{"formula": "Y2MnFeO6", "sg": "P21/c", "xc": "Boltzmann equation in the hybrid HSE06", "remark": "without scattering by spins, k-mesh untested", "HSE06 anisotropy ratio (max/min) of the lattice thermal conductivity at 300 K": 1.39, "κL along the lowest-κL direction (HSE06, 300 K) [W/m-K]": 3.20, "orientationally averaged κph at T = 300 K from the BTE with HSE06 force constants [W/m-K]": 3.75}
{"formula": "LiPbCl₃", "sg": "Cmc2₁, orthorhombic", "xc": "HSE06+D3", "net magnetization [μB/atom]": 0.00}
{"formula": "HoCrTeO₆", "sg": "P3̄1c, trigonal", "xc": "Meep, on r²SCAN+U+rVV10 with the gap of HSE06", "extinction ratio of the wire-grid polariser at a wavelength of 248 nm [dB]": 2.5, "transmission of the wire grid at 248 nm [%]": 91}
{"formula": "TaNiP2", "sg": "Pnma", "case": "(102) surface, no spin", "xc": "DFT (r2SCAN)", "E_vac − EF [eV]": 4.87}
{"formula": "ordered Mg₀.₂Cd₀.₈S(1 2 1) surface", "sg": "I4̄, tetragonal", "xc": "DFT (r2SCAN)", "remark": "may be polar", "surface energy per unit area [J/m^2]": 0.70}
{"formula": "InGaO₃ II", "case": "temperature: 300, grain: 20, mass of: In, mass: 45.0", "xc": "Boltzmann equation in r²SCAN, with In's mass set to 45", "relative coherence contribution to the lattice thermal conductivity at 300 K (BTE, r2SCAN, one element's mass changed) [%]": 1.00, "4-phonon to total scattering rate ratio τ_4ph⁻¹/τ_tot⁻¹ for heat-carrying modes with one element's mass rescaled (phonon BTE, r2SCAN, 300 K) [%]": 3.0, "κ-weighted median phonon MFP at 300 K with mass substitution on one element (Boltzmann transport, r2SCAN meta-GGA) [nm]": 58.9, "r2SCAN phonon thermal conductivity in the a direction at 300 K from Boltzmann transport theory with one element's mass artificially altered [W/m-K]": 26.37, "κL along b at 300 K (r2SCAN, phonon BTE, modified mass for one element) [W/m-K]": 26.37, "κL along c at 300 K (r2SCAN BTE, mass of one atomic species changed) [W/m-K]": 22.13}
{"formula": "SrZn₂O₃", "sg": "Immm, orthorhombic", "xc": "TASK", "calculated Eg^dir − Eg (TASK) [eV]": 0.71}
{"formula": "NiV2Se4", "sg": "C2/m", "xc": "r²SCAN+rVV10", "shear modulus [GPa]": 47, "Young's modulus E [GPa]": 117}